Simulation summary

We ran DFT-PBEsol on a tetragonal Y₃Ru₂Zn(110) slab in P4/mmm (4.8-Å-thick slab) (remark: doubtful) and found that its average DOS within approximately ±0.2 eV of the Fermi level is 1.006 states/eV per atom. We ran SOGGA on a trigonal Co₃PdNi₂(112̄0) slab in P3m1 (6.3-Å-thick slab) and found that its average DOS within approximately ±0.2 eV of the Fermi level is 1.250 states/eV per atom, its DOS spin polarization near E_F is -73.87 % and its maximum spin magnetic moment on a single atom is 1.969 μB. When a (10-10) film of Zr3RhCo2Ga3 (about 12 Å thick (on the ordered crystal's own axes), with Fe for the outermost Co) is calculated with hybrid DFT (HSE06), the average DOS within approximately ±0.2 eV of the Fermi level is 0.603 states/eV per atom. When the (001) surface of Mn3Si in Pmmn (4.2 Å film) is calculated with HISS (remark: doubtful: the cells may differ in a second way, such as a distortion that only some of them made, so their differences needn't come from the stated change), the average DOS within approximately ±0.2 eV of the Fermi level is 0.355 states/eV per atom, the DOS spin polarization near E_F is 10.05 % and the maximum spin magnetic moment on a single atom is 4.031 μB. We ran DFT (r2SCAN) on orthorhombic Co₃Pt₃Ni₂ in Immm and found that its average DOS within approximately ±0.2 eV of the Fermi level is 0.888 states/eV per atom, its DOS spin polarization near E_F is -75.22 % and its maximum spin magnetic moment on a single atom is 2.088 μB. We ran HSE03 on kotulskite (palladium monotelluride) in P6₃/mmc and found that its average DOS within approximately ±0.2 eV of the Fermi level is 0.421 states/eV per atom and its mean Fermi speed is 6.824 10⁵ m/s. We ran AM05 on a monoclinic Rh₇Al₃(100) slab in C2/m (12.8-Å-thick slab) and found that its average DOS within approximately ±0.2 eV of the Fermi level is 1.024 states/eV per atom. We ran mBEEF on a tetragonal Co₂NiAl(100) slab in I4̄m2 (5.4-Å-thick slab) and found that its average DOS within approximately ±0.2 eV of the Fermi level is 0.550 states/eV per atom, its DOS spin polarization near E_F is -18.45 % and its maximum spin magnetic moment on a single atom is 1.810 μB.